Sc₆Ru₄Ir (space group Imm2) by r2SCAN+SOC => density of states within about 0.4 eV of the Fermi level 0.591 states/eV per atom, energy of mixing from Sc6Ir5 and Sc6Ru5 in the Immm structure 1.874 meV/atom
Ba3Pt7Ga2 (space group C2/m) by HSE06 => density of states within about 0.4 eV of the Fermi level 0.303 states/eV per atom
Au₅Ag₇ (space group Pmm2), neutral gold self-interstitial, 36-atom supercell by LDA (remark: doubtful) => density of states within about 0.4 eV of the Fermi level 0.253 states/eV per atom
MoPtNi₄ (space group F4̄3m), copper incorporated on the nickel sublattice, sublattice concentration 1/16 by r2SCAN+rVV10 => density of states within about 0.4 eV of the Fermi level 0.942 states/eV per atom
CuFeCo₄Se₈ (space group I4̄m2), neutral iron-on-cobalt antisite defect, 28-atom supercell by r2SCAN (remark: not the ground state) => density of states within about 0.4 eV of the Fermi level 0.373 states/eV per atom, spin polarisation near the Fermi level -11.43 %, net spin moment of the cell 9.531 μB, largest spin moment on one atom 3.179 μB
Zr₄FeNiAs₂ (space group Pm) by r2SCAN => density of states within about 0.4 eV of the Fermi level 0.721 states/eV per atom
Sc₆As₂P₃S (space group P1̄) by HSEsol => density of states within about 0.4 eV of the Fermi level 0.160 states/eV per atom
Mn₅NiS₈ (space group I4̄m2) by r2SCAN => density of states within about 0.4 eV of the Fermi level 0.393 states/eV per atom, spin polarisation near the Fermi level 90.06 %, largest spin moment on one atom 4.031 μB
PtNiGe (space group P4/nmm) by r2SCAN => density of states within about 0.4 eV of the Fermi level 0.211 states/eV per atom
Mo₂Ru₃Ni₃ (space group P6̄m2), silver incorporated on the ruthenium sublattice, sublattice concentration 1/9 by HSE06 => density of states within about 0.4 eV of the Fermi level 0.528 states/eV per atom
TiNb2Mo4Al (space group R-3m), neutral Al-on-Mo antisite (14-fold site), 32-atom cell by r2SCAN => density of states within about 0.4 eV of the Fermi level 0.933 states/eV per atom
NiCu₃ (space group R3̄m) by GAM => density of states within about 0.4 eV of the Fermi level 0.714 states/eV per atom
Mg₅Zn (space group R32), mercury incorporated on the zinc sublattice, sublattice concentration 1/8 by r2SCAN+SOC (remark: doubtful) => density of states within about 0.4 eV of the Fermi level 0.301 states/eV per atom
V₆FeIr (space group Pm3̄) by r2SCAN => density of states within about 0.4 eV of the Fermi level 0.716 states/eV per atom
Hf3GaC (space group Cmcm), neutral Hf-on-Ga antisite, 30-atom cell by r2SCAN => density of states within about 0.4 eV of the Fermi level 0.502 states/eV per atom
Ba2HfMoO6 (space group Fm-3m), K substituting for Ba, 1 in 8 by r2SCAN => density of states within about 0.4 eV of the Fermi level 0.281 states/eV per atom, spin polarisation near the Fermi level 97.69 %, net spin moment of the cell 7 μB, largest spin moment on one atom 1.077 μB
Ca₄MgAu (space group F4̄3m), copper incorporated on the magnesium sublattice, sublattice concentration 1/4 by HSE06 => density of states within about 0.4 eV of the Fermi level 0.699 states/eV per atom
ordered Sr₀.₂₅Ca₀.₇₅Cu (space group P3m1) by r2SCAN+D3(BJ)-ATM => density of states within about 0.4 eV of the Fermi level 0.580 states/eV per atom
TiNb₃CN₃ (space group Pm3̄m), neutral niobium-on-titanium antisite defect, 32-atom supercell by r2SCAN => density of states within about 0.4 eV of the Fermi level 0.444 states/eV per atom
Y2RuNi3P4 (space group P-4m2), neutral P interstitial, 30-atom cell by SOGGA11 => density of states within about 0.4 eV of the Fermi level 0.435 states/eV per atom
Pt₅Cu₆ (space group P1), neutral copper-on-platinum antisite defect (site 4 of 5), 33-atom supercell by PBEsol => density of states within about 0.4 eV of the Fermi level 0.677 states/eV per atom
TiMo₃S₂Te₆ (space group P3m1), bismuth incorporated on the tellurium sublattice (site 1 of 6), sublattice concentration 1/24 by LDA => density of states within about 0.4 eV of the Fermi level 0.310 states/eV per atom
Sr₂Ni₄SnSb₃ (space group P4̄m2) by HSE06 => density of states within about 0.4 eV of the Fermi level 0.427 states/eV per atom
Zr₅Sb₃ (space group P6₃/mcm), neutral zirconium self-interstitial, 32-atom supercell by HSE06 => density of states within about 0.4 eV of the Fermi level 0.588 states/eV per atom
TaNb₂O₆ (space group P4₂/mnm) by HSE06 => density of states within about 0.4 eV of the Fermi level 0.220 states/eV per atom
TiWSi (space group Pnma), neutral titanium vacancy defect, 24-atom supercell by PBEsol => density of states within about 0.4 eV of the Fermi level 0.417 states/eV per atom
A15 Nb₃Pt (space group Pm3̄n), palladium incorporated on the niobium sublattice, sublattice concentration 1/24 by HSE03 => density of states within about 0.4 eV of the Fermi level 0.798 states/eV per atom
NbWV2S8 (space group Pmm2), neutral S vacancy (next to 1 V and 2 W), 24-atom cell by r2SCAN+D3(BJ) => density of states within about 0.4 eV of the Fermi level 0.333 states/eV per atom, spin polarisation near the Fermi level -29.10 %, net spin moment of the cell 5.492 μB, largest spin moment on one atom 1.299 μB
TiAu₂Zn₂ (space group Cmcm) by MS0 => density of states within about 0.4 eV of the Fermi level 0.420 states/eV per atom
Au₂Ag₃ (space group I4/mmm) by HSE06 => density of states within about 0.4 eV of the Fermi level 0.217 states/eV per atom
PdTeI (space group P4₂/mmc) by PBEsol => density of states within about 0.4 eV of the Fermi level 0.496 states/eV per atom
TiCu₂Al (space group P4mm) by PBEsol => density of states within about 0.4 eV of the Fermi level 0.460 states/eV per atom